| compound | system | theory | remark | result |
|---|---|---|---|---|
| near-interface oxygen interstitial in SiO2/4H-SiC(11-20) | distance to interface 1 = 0.0 Å, in a-SiO2, CN(Si) = 3 at q = +2, CN(Si) = 2 at q = -2 | hybrid DFT (HSE06) | one site in one model; the defect moves or rebonds away from this site | net spin moment (charge state -2) 0.00 μB; length of the O atom's shortest bond, to Si (charge state -2) 1.575 Å; intrinsic atomic orbital (IAO) charge of the O atom (charge state -2) -0.90 e |
| amorphous In-Ga oxide (In:Ga = 2:1) | Ga atom (with a share of the trapped electrons; neighbours O at 1.86, 1.90, 2.04 and 2.17 Å; nearest metal In at 2.71 Å; 1.86 Å from the defect) at an O vacancy with one H 2.8 Å away (charge -1; as H on metal; the missing O was bonded to 2 In and 2 Ga; the metals nearest to the vacant site are In at 1.8 Å, Ga at 1.9 Å, In at 2.2 Å, Ga at 2.5 Å and Ga at 3.6 Å) | HSE06 ΔSCF on r2SCAN geometries | not checked against measurements; a learned potential made the glass; metals trap two of the electrons, and in HSE06 such forms are almost never as stable as charge +1; includes a lasting rearrangement of the glass; without the cell's charged background, about 0.2 eV higher per unit of positive charge | core-level Ga 2p binding-energy shift (relative to its element's mean in the defect-free film) -0.48 eV |
| an O vacancy with added H near the interface of amorphous Al2O3 on β-Ga2O3(-201) | 0.7 Å into the amorphous Al2O3 from interface 2 | DFT (r2SCAN) | one site in one model; the passivant doesn't stay bonded at the defect; its depth differs with its charge; this method missed its lab check | O-H bond length (charge state +3) 0.976 Å; harmonic O-H stretch wavenumber (charge state +3) 3587 cm-1; anharmonic O-H stretch wavenumber (charge state +3) 3408 cm-1; harmonic O-D stretch wavenumber (charge state +3) 2611 cm-1; anharmonic O-D stretch wavenumber (charge state +3) 2516 cm-1 |
| reaction SiCl4* → SiCl3* + Cl* on Si-terminated PtSi(011) (axes b < a < c) precovered with 3.8 CH3 per nm² | cell cross-section 1.58 nm^2 | RPBE//rev-vdW-DF2 | the saddle is mainly another motion than the bond's breaking; it binds differently on the clean surface | energy of the transition state less that on the clean surface, both relative to the gas 0.07 eV |